| compound | symmetry | system | method | remark | result |
|---|---|---|---|---|---|
| tungstenite (tungsten(IV) sulfide) | P6$_3$/mmc, #194 | C on the S site next to C on the S site (C$_{\mathrm{S}}$–C$_{\mathrm{S}}$), 2H polytype, at the measured lattice, charge 0, D3h symmetry, local vibrational mode: the 3rd highest of 5, shared by the defect's C and C, 2-fold degenerate | DFT (r2SCAN) | - | harmonic isotopic shift Δν of the doubly labelled ¹³C₂ defect relative to the ¹²C₂ defect -26.4 cm-1 |
| wurtzite ZnO | P6_3mc, no. 186 | substitutional technetium on the zinc site, charge +3, spin 1, about C3v symmetry, nucleus: O with 4 Zn at 1.90 to 2.00 Å, 4.36 Å from the atom with the most spin, mean of 6 alike | PBEsol on HSE06 geometries | - | isotropic ¹⁷O HFCC -1.27 MHz; axial component of the ¹⁷O hyperfine tensor, (A∥ − A$_{iso}$)/2 -0.48 MHz; C$_Q$(¹⁷O) -0.80 MHz; spin density integrated over the atom's Voronoi cell 0.005 electrons |
| bare Nb(110) | - | ordered monolayer of the phosphonic acid C18H39O3P (R-PO(OH)2 → RPO3H* + ½ H2, R = octadecyl) | optB88-vdW on rev-vdW-DF2 geometries | not checked against measurements; a small difference, which magnifies errors | grafting energy per additional molecule between grafting densities of 3.72 and 4.34 nm⁻² (negative = favourable) -4.5 eV; grafting energy per additional molecule between grafting densities of 4.34 and 5.21 nm⁻² (negative = favourable) -5.4 eV |
| non-crystalline In–Ga–Zn oxide with [In]:[Ga]:[Zn] = 3:2:1 | - | In atom (bonded to 6 O; 2.25 Å from the defect) at an O vacancy (charge +2; the missing O was bonded to 2 In, 1 Ga and 1 Zn; nearest metals In at 2.3 Å, In at 2.3 Å, Ga at 2.3 Å, Zn at 2.4 Å and Ga at 3.6 Å) | DFT (r2SCAN) | such values missed their lab check, which had only other elements; a learned potential made the glass; includes a lasting rearrangement of the glass | ¹¹⁵In nuclear quadrupole coupling constant (C_Q) 112 MHz; asymmetry η$_Q$ of the quadrupole coupling tensor 0.79 |
| bilayer of BiTeCl (Te-Bi-Cl from the bottom) in AbC BaC stacking | - | site letters run upward through the stack, cations lowercase and anions uppercase | r²SCAN+rVV10 | - | interlayer spacing d (between the facing atomic planes) 3.024 Å; rigid-layer shear (C) mode frequency 14.1 cm-1; rigid-layer breathing mode frequency 22.8 cm-1 |
| bare amorphous InGaZnO4 | - | band of the antisymmetric C-H stretch of CH3 bonded to two Zn (the lower in wavenumber of 2 such; one mode per cell) at the reacting site after the step AlMe2* → AlMe* + Me* (earlier: AlMe3 monomer dissociates at its bond to Me), 1.2 nm² cell | r²SCAN+rVV10 | such values missed their lab check in r2SCAN+rVV10; one small patch, and a learned potential made the glass; the product may have lower forms | harmonic vibrational frequency 3031 cm-1; ν$_{anh}$ (Morse estimate) 2904 cm-1; ν̃_harm with H replaced by ²H 2236 cm-1 |
| baddeleyite (zirconium(IV) oxide) | - | Ca on the Zr site next to an interstitial H atom (Ca$_{\mathrm{Zr}}$–H$_{\mathrm{i}}$), charge 0, spin 1/2, about C1 symmetry, nucleus: Ca with 1 H at 2.21 Å and 7 O at 2.22 to 2.50 Å, part of the defect, 2.5 Å from the atom with the most spin | hybrid DFT (HSE06) | this charge is never the stable one; the isotropic part lacks core polarization | ⁴³Ca Fermi contact coupling -0.26 MHz; anisotropic ⁴³Ca hyperfine constant b (A∥ = a + 2b) -1.16 MHz |
| H$_3$PO$_4$-mediated aqueous Si–O bond hydrolysis in the Si(OH)$_3$-OSi(NH$_2$)$_3$ cluster model of SiO_xN_y | - | associative attack at 1 molar etchant, with 3 more water molecules included explicitly | ωB97M-V/SMD//B3LYP-D4 | this method missed its lab check | effective activation Gibbs energy at 25 °C (maximum rise above the lowest preceding minimum, reactants included) 81.2 kJ mol⁻¹; per-bond log10 TST rate (rate in s⁻¹) for 1 M etchant at T = 25 °C -1.4; common logarithm of the per-bond second-order rate constant k$_2$ in L mol⁻¹ s⁻¹ (Eyring theory, 25 °C, infinite dilution) 1.9 |
| amorphous oxide of In and Ga in the atomic ratio 1:2 | - | O atom (bonded to 3 In and 1 Ga; 3.18 Å from the defect) at an O vacancy holding one H (charge +1; as H on metal; the missing O was bonded to 2 In and 2 Ga; nearest metals Ga at 1.9 Å, In at 2.1 Å, In at 2.3 Å, Ga at 2.5 Å and Ga at 3.7 Å) | DFT (r2SCAN) | such values missed their lab check; a learned potential made the glass; the structure isn't a minimum in HSE06 | C_Q(¹⁷O) 2.93 MHz; asymmetry η$_Q$ of the quadrupole coupling tensor 0.67 |
| α-cristobalite SiO$_2$(101) with a single-silanol density of 4.9 nm⁻² | - | gain peak (mostly the symmetric C-H stretch of CH3 bonded to Hf) in the infrared difference spectrum (after less before, reacting groups only, field normal to the surface, 20 cm-1 line width) of the step O-H* + Hf(MeCp)2Me(OMe) → O-Hf(MeCp)2Me* + MeOH, in-plane cell area of 1.6 nm² | r²SCAN+rVV10 | such values missed their lab check in r2SCAN+rVV10; the product may have lower forms | harmonic vibrational frequency 2972 cm-1 |
| β-Si$_3$N$_4$(0001) slab terminated by 6.0 OH and 6.0 NH per square nanometer of surface | - | N atom (in C8H25N4Zr; bonded to 2 C and Zr; accepting an H bond from O; one of 3 alike) of reacted Zr(NMe2)4 (turned into C8H25N4Zr (with H from the slab, on O)), surface coverage 0.67 nm⁻² | PBEsol ΔSCF on r²SCAN+rVV10 geometries | its lab check passed, but had no case like this; the surface is metastable, as it has a lower form; other products may be lower | N 1s binding energy (referenced to the vacuum level of the adsorbate-free surface, calibrated to one measured line) 403.50 eV; N 1s core-level shift with respect to the substrate line 0.59 eV |
| HCOOH(a) → COOH(a) + H(a) on the Rh(111) surface with a preadsorbed fluorine density of 9.9 atoms/nm² | - | in-plane cell area 1.01 nm² | rev-vdW-DF2 | this method missed its lab check on clean surfaces' barriers; the barrier may be too high, as the path starts above the reactants' lowest state; any barrier to entering the layer is left out | transition-state energy relative to the gas-phase reactant -0.36 eV |
| the gas-phase oxidative addition Rh(Me-amd)(CO)2 + CH3OH → RhH(Me-amd)(CH3O)(CO)2 | - | Me-amd: N,N'-dimethylacetamidinate | ωB97X-D3(BJ) | a species has a lower, rearranged form | O···H distance for the cleaved bond in the product 2.59 Å; Mayer bond index for the cleaved O-H bond in the product 0.00; length of the new rhodium–oxygen bond in the reaction product 2.00 Å; Mayer bond order of the product's new rhodium–oxygen bond 0.72; length of the new rhodium–hydrogen bond in the reaction product 1.56 Å; Mayer bond order of the product's new rhodium–hydrogen bond 0.87 |
| Ruddlesden-Popper Sr5Ti4O13 with 1 Hf for Ti in 2 formula units | - | stress-free, space group C2, the ideal Ruddlesden-Popper cell's axes a ≤ b | PBEsol on r²SCAN+rVV10 geometries | not checked against measurements | mean Sr Born charge Z* parallel to a 2.46 e; mean Born charge of strontium in the b direction 2.46 e; avg. Sr Born effective charge (BEC, cc component) 2.67 e; mean Ti Born charge Z* parallel to a 7.02 e; mean Born charge of titanium in the b direction 7.01 e; avg. Ti Born effective charge (BEC, cc component) 6.26 e |
| Hf$_{0.25}$Zr$_{0.75}$O$_2$:Ga (Pca2₁, 12.5% cation-site substitution, 3.12% of O sites vacant for charge balance) | - | fully relaxed, one Zr$_{21}$Hf$_7$Ga$_4$O$_{62}$ special quasirandom structure (SQS), single-domain, x_1 along the long axis and x_3 along P, with P referenced to fluorite | DFT (LDA) | not checked against measurements; the polar phase is strongly distorted | piezoelectric tensor element e33 -1.93 C/m2; piezoelectric tensor element e31 1.97 C/m2; piezoelectric tensor element e32 -2.74 C/m2; piezoelectric tensor element e15 0.03 C/m2; piezoelectric tensor element e24 1.62 C/m2 |
| slab of GaN with SiO$_2$-covered polar faces | - | O vacancy with added H (charge -1; 0.9 Å into the amorphous SiO2 from the interface at the Ga face (0001) of GaN; nearest its centre are H at 0.0 Å, Ga at 1.5 Å and O at 2.5 Å) in a stack | PBEsol on HSE06 geometries | atoms' shifts narrowly missed their lab check; one small model of the interface; atoms move off their sites | initial-state contribution to the defect-induced Si 2p binding-energy shift ΔE$_B$ of an individual atom 2.9 Å from the defect center (algebraically higher of 2 distinct shifts at that distance) -0.30 eV; initial-state shift in the 1s binding energy of one nitrogen atom caused by the defect centered 3.0 Å away -0.54 eV; defect-induced O 1s core-level binding energy shift (initial-state approximation, mean of 2 atoms at 3.4 Å from the defect centre) -0.39 eV; initial-state Ga 2p core-electron binding energy shift (ΔCEBE) induced by the defect on one atom lying 3.5 Å from its centre, the lower in value of 2 classes at that radius -1.01 eV; initial-state contribution to the defect-induced Ga 2p binding-energy shift ΔE$_B$ of an individual atom 3.5 Å from the defect center (algebraically higher of 2 distinct shifts at that distance) -0.50 eV; initial-state shift in the 1s binding energy of one oxygen atom caused by the defect centered 3.6 Å away -0.32 eV |
| CH3NC(CH3)NCH2 adsorbed on Co/Si-terminated CoSi2(110) | - | - | detailed balance with unit sticking on rev-vdW-DF2 | this method missed its lab check on binding energies | log10 k$_{des}$ (s⁻¹) at 200 °C -15.4; log10 k$_{des}$ (s⁻¹) at 300 °C -9.3; log10 k$_{des}$ (s⁻¹) at 400 °C -5.1 |
| gaseous TaO2Br | - | name: bromodioxotantalum | G0W0@ωB97X-D3(BJ)//ωB97X-D3(BJ) | not checked against measurements | binding energy of occupied level 1 counted down from the HOMO, degenerate levels counted once 10.9 eV; binding energy of occupied level 2 counted down from the HOMO, degenerate levels counted once 11.3 eV; binding energy of occupied level 3 counted down from the HOMO, degenerate levels counted once 12.1 eV; binding energy of occupied level 4 counted down from the HOMO, degenerate levels counted once 12.3 eV; binding energy of occupied level 5 counted down from the HOMO, degenerate levels counted once 12.9 eV; binding energy of occupied level 6 counted down from the HOMO, degenerate levels counted once 13.1 eV |
| RuTi | Pm-3m, #221 | K diffusing by the vacancy mechanism, substituting for Ti, as a complex with a vacant Ti site | DFT (r2SCAN) | - | net Bader charge of the K atom in the transition state 0.48 e; K magnetic moment at the saddle point 0 μ_B; saddle-point relaxation volume 8.6 Å3; shortest K-Ru interatomic distance at the saddle point 2.73 Å; shortest K-Ti interatomic distance at the saddle point 3.08 Å |
| c-diindium trioxide | - | Li on the In site (Li$_{\mathrm{In}}$), C2 In site, +1 charge, spin-polarized with 1 unpaired electron(s), phonon–carrier scattering neglected | r²SCAN + T-matrix and Boltzmann transport | this method missed its lab check on dopants that give free carriers; the defect's scattering is probably a little low; leaves out scattering by the defect's spin or reorientation; rough, as an atom is too loosely held to be harmonic | lattice thermal conductivity at 300 K for a defect concentration of 1 × 10¹⁷ cm⁻³ 13.4 W/(m·K); lattice thermal conductivity at 300 K for a defect concentration of 1 × 10¹⁸ cm⁻³ 13.4 W/(m·K); phonon contribution to the thermal conductivity at 300 K with 1 × 10¹⁹ defects per cm³ 12.8 W/(m·K); κ$_L$ at 300 K with 1 × 10²⁰ defects/cm³ 9.65 W/(m·K) |
| gas-phase ion-pair formation e⁻ + Sc(NEtMe)2(OH) → Sc(NEtMe)2⁺ (rearranged) + OH⁻ + e⁻ | - | - | ωB97M-V//ωB97X-D3(BJ) | not checked against measurements | 0 K thermochemical threshold energy 8.68 eV |
| inward H diffusion at the FM Ni(111) surface | - | 7 H per cell (14.7 nm⁻²), the most weakly bound one diffusing from its most stable site in the first 2.15 Å to the most stable site 2.15–4.3 Å below the surface while the others stay on the surface, no tunneling | r²SCAN+rVV10 + harmonic transition-state theory on rescaled rev-vdW-DF2 geometries and vibrations | not checked against measurements | base-10 logarithm of the rate constant in s⁻¹ at 200 °C 6.1; base-10 logarithm of the rate constant in s⁻¹ at 300 °C 7.3; base-10 logarithm of the rate constant in s⁻¹ at 400 °C 8.1 |
| amorphous oxide of In and Zn in the atomic ratio 1:5 | - | In atom (bonded to 5 O; 3.04 Å from the defect) at interstitial H (charge -1; as a hydroxyl; nearest metals Zn at 2.4 Å, Zn at 2.4 Å, Zn at 2.7 Å, Zn at 2.7 Å and Zn at 3.0 Å) | DFT (r2SCAN) | not checked against measurements; a learned potential made the glass; it may ionize in a larger cell; metals trap two of the electrons, and in HSE06 such forms are almost never as stable as charge +1; includes a lasting rearrangement of the glass; without the cell's charged background, about 0.2 eV higher per unit of positive charge; with the core hole its sign may differ | initial-state In 1s core-level binding energy shift relative to the In average in the defect-free film -0.06 eV; initial-state In 1s core-level binding energy shift relative to the same atom in the defect-free structure -0.12 eV |
| gaseous CrS3 | - | name: chromium trisulfide | binary-encounter-Bethe (BEB) theory on Hartree-Fock orbitals with an ωB97M-V threshold | not checked against measurements; its ionization threshold is unsure; Hartree-Fock's electronic state differs from DFT's, so it's rougher; spin-contaminated | electron-impact TICS at 10 eV 0.0675 Å² |
| Mo (molybdenum) | Im-3m, #229 | random substitution of molybdenum by silver, N$_{defects}$/N$_{sites}$ = 12.0/100 | LDA on PBEsol geometries | - | g(E$_F$), electronic density of states per atom at the Fermi level 0.67 states/(eV atom) |
| cubic Y2O3 | Ia-3 | vacancy of Y, on the Y site with 6 O neighbours at a mean 2.28 Å, net spin 1 μB at charge 0 and 0 μB at charge -1 | hybrid DFT (HSE06) | one charge is never the lowest (negative U); the host also self-traps holes; from an extrapolated curve; such barriers missed their lab check, and real ones can be far lower | classical hole-capture energy barrier from the crossing of the configuration-coordinate curves, initial charge -1 0.07 eV |
| the gas-phase ligand exchange RuH2(O)F2 + SiH4 → RuH3(O)F + SiH3F | - | - | transition-state theory with Eckart tunneling on PW6B95-D3(BJ)//ωB97X-D3(BJ) | not checked against measurements; a species has a lower, rearranged form | log10 rate constant (cm3 molecule-1 s-1, 100 °C, high-P limit) -16.9; log10 rate constant (cm3 molecule-1 s-1, 200 °C, high-P limit) -16.2; log10 rate constant (cm3 molecule-1 s-1, 300 °C, high-P limit) -15.7; log10 rate constant (cm3 molecule-1 s-1, 400 °C, high-P limit) -15.3 |
| bare cubic TaN(100), distorted | - | Si atom (bonded to 3 H and N, and to N of the surface) of intact adsorbed SiH3(NiPr2), coverage 0.65 per nm² | RPBE ΔSCF on r²SCAN+rVV10 geometries | not checked against measurements; the thin slab distorts; the surface is metastable, as it has a lower form; the slab is probably too thin, so it may be 0.4 eV off; at best metastable, as a reacted form is lower | ΔBE(Si 2p3/2) vs. Si bonded to 3 H and N in SiH$_3$(NiPr$_2$)(g) (adsorbate-free surface work function added) -1.49 eV |
| amorphous Al$_2$O$_3$ bearing OH, reconstructed and then loaded with 7.2 HCl per square nanometre | - | recoil ejection of HCl from the surface, 0 K, 1.11 nm² cell, kick of HCl as one unit along the outward surface normal, not covalently bound, Cl outermost | r²SCAN molecular dynamics | not checked against measurements; may be off, as the trajectory didn't conserve energy well; a learned potential made the glass | estimated outward kinetic energy E$_k$ retained by HCl after ejection by a recoil of 0.3336 eV 0.02 eV |
| Ta-substituted α-Ga$_2$O$_3$ (R-3c) ([Ta] = 2.6×10²¹ cm⁻³, 6.25% of Ga sites) | - | regularly spaced neutral dopants, constrained to the pristine r2SCAN cell, no SO coupling | LAK on r²SCAN geometries | not checked against measurements; dopant states pin the Fermi level, so the carrier count is an estimate | magnetic moment per impurity atom 1.76 μ_B; Ta local moment 1.24 μ_B; magnetic moment on the neighbours of Ta 0.04 μ_B |
| AlN(10-10) with all Al on-top sites singly occupied by OH and all N on-top sites by H | - | band of the umbrella of CH3 bonded to Si (3 modes per cell) at the reacting site after the step O-H* + SiMe3(NMe2) → O-SiMe3* + HNMe2, in-plane cell area of 0.9 nm² | rev-vdW-DF2 | the product may have lower forms | harmonic vibrational frequency (intensity-weighted average) 1228 cm-1 |
| baddeleyite-type hafnium(IV) oxide | - | Ba on the Hf site next to Sn on the Hf site (Ba$_{\mathrm{Hf}}$–Sn$_{\mathrm{Hf}}$), charge -1, spin 1/2, about C1 symmetry, nucleus: Hf with 7 O at 1.98 to 2.34 Å, 2.23 Å from the atom with the most spin | PBEsol on HSE06 geometries | - | spin density integrated over the atom's Voronoi cell -0.009 electrons |